| crystal | symmetry | system | theory | remark | average electron effective mass [mₑ] |
|---|---|---|---|---|---|
| Ba₂F₆Mg | I4/mmm, #139 | - | HSE12s+SOC | - | 0.65 |
| chalcopyrite GeSb₂Zn | I4̄2d, #122 | - | HISS | doubtful | 0.05 |
| CuSnBiSe3 | P21/m | - | r2SCAN | - | 0.47 |
| Mo₃S₂Se₄ | Cm, #8 | 2D sheet, 1 layer thick | HISS | - | 0.40 |
| ordered Cd₀.₆Zn₀.₄Se₀.₂Te₀.₈ | R3m, #160 | - | LDA | doubtful: the gap is so narrow that the bands may be inverted | 0.04 |
| N₂S₂Sr₅ | C2/m, #12 | - | SG4 | - | 0.27 |
| C₂FKO₆Pb₂ | P6₃/mmc, #194 | 2D sheet, 2 layers thick | HSE06+D3 | - | 1.00 |
| GaNbO4 | P2/c | - | r2SCAN+D3(BJ)-ATM | - | 1.08 |
| In₆S₂Se₃Te | Cm, #8 | 2D sheet, 1 layer thick | HSE06+D3(BJ) | - | 0.21 |
| Ag₂GeHgS₂Te₂ | C2, #5 | - | HSE12 | - | 0.11 |
| Bi₂O₆Sr | P3̄1m, #162 | - | vdW-DF | - | 0.37 |
| AgCNTe | Pnnm, #58 | - | PBEsol | - | 0.52 |
| HgMg₂Se₃ | Cc, #9 | - | HSE12 | - | 0.18 |
| ordered CsMgZn₃As₂.₅P₀.₅ | Fmm2, #42 | - | mBJ | - | 0.28 |
| As₂BaCdSr | Cmc2₁, #36 | - | PBEsol | - | 0.11 |
| Bi₂MgTe₄ | R3̄m, #166 | 2D sheet, 1 layer thick | r2SCAN+D3(BJ) | doubtful | 0.12 |
| ordered ScInTe₀.₇₅Se₁.₂₅ | Cm, #8 | - | r2SCAN | - | 0.67 |
| AsSeCl | C2/m | sheet, 1 layer | HSE06+D3 | - | 0.48 |
| ordered Mg₀.₄Zn₀.₆S₀.₂Se₀.₈ | R3m, #160 | - | HISS | - | 0.19 |
| Na2TeI6 | R-3 | - | r2SCAN+D3(BJ) | doubtful | 1.77 |
| ordered Cs₀.₅K₀.₅AsF₄ | C2, #5 | - | revTPSS | - | 1.60 |
| AgF₂Rb | R3̄m, #166 | - | r2SCAN | - | 1.00 |
| Al₅As₆In | P31m, #157 | - | LDA | - | 0.11 |
| CaCdMg₂Te₄ | I4/mmm, #139 | - | r2SCAN | - | 0.25 |
| O₅SeSn | C2/c, #15 | - | PBEsol | - | 0.46 |
| Cu₂O₂SSeY₂ | Imma, #74 | - | r2SCAN+rVV10 | - | 0.31 |
| Cd₂In₃P₃Se₃Zn | Cm, #8 | - | PBEsol | - | 0.05 |
| C₇Ge₅HfSi | Cm, #8 | - | GFN1-xTB (tight binding) | - | 1.24 |
| SbSeCl | R-3m | sheet, 1 layer | HSE06+D3 | - | 0.20 |
| INbSe₁₂Ta₂ | P4̄2₁c, #114 | - | r2SCAN | - | 0.65 |
| YAgS2 | P3m1 | - | LDA | - | 0.27 |
| Cl₂Cs₂F₄Pt | I4/mmm, #139 | - | r2SCAN | - | 0.87 |